First-principles data

With r2SCAN meta-GGA, we obtain for Hf2Zr3N4 (P-3m1) an energy of formation of -1.81 eV per atom.

Calculations on Ta₂Zn (Fmmm) with MACE-MPA-0 (machine-learned potential) yield an energy of formation of 0.02 eV per atom.

Calculations on anatase-type stannic oxide (I4₁/amd) with SevenNet-0 (machine-learned potential) yield an energy of formation of -1.62 eV per atom. In the lab, SnO2 (tetragonal, P42/mnm) shows a formation enthalpy of -580.7 kJ/mol, or -2.006 eV/atom (298 K).

Calculations on Rh21PdPt2 (Immm) with SevenNet-l3i5 (machine-learned potential) yield an energy of formation of 0.00 eV per atom.

With r2SCAN meta-GGA, we obtain for Gd₂CoAl₄Sn₂ (I4/mmm) (remark: doubtful: it includes the strain energy of another functional's geometry) an energy of formation of -0.54 eV per atom.

With r2SCAN meta-GGA, we obtain for RbK4AuAs2 (R-3m) an energy of formation of -0.57 eV per atom.

Calculations on Bi2Ge2O7 (Fd-3m) with TM yield an energy of formation of -1.59 eV per atom.

With SevenNet-l3i5 (machine-learned potential), we obtain for Fe₄Ir₃Ni (I4/mmm) (remark: not the ground state; doubtful: it relaxed to a cell whose proportions differ from the given one's by over 8%) an energy of formation of -0.02 eV per atom.

With MACE-MPA-0+D3(BJ) (machine-learned potential), we obtain for NaSeO₄ (P1̄) an energy of formation of -1.12 eV per atom.

Calculations on In₄Bi (P3̄m1) with BLYP (remark: doubtful: it includes the strain energy of another functional's geometry) yield an energy of formation of 0.16 eV per atom.

With DFT (PBEsol), we obtain for K2Hf2O5 (C2/m) (remark: doubtful: two programs disagree under PBEsol) an energy of formation of -2.80 eV per atom.

With rev-vdW-DF2, we obtain for P₂TeSeS (C2/m) an energy of formation of 0.01 eV per atom.